compound & space group & method & distance to the next valence band [eV] \\
\hline
GaGeBr5 & Cc & r²SCAN+rVV10 & 0.36 \\
TbDyAg2Te4 & Cmm2 & r²SCAN+rVV10 & 0.14 \\